When the (10-10) surface of HfCoGa [P-62m] (11.9 Å film) is calculated with DFT (PBEsol), the calculated energy gap is 0.00 eV.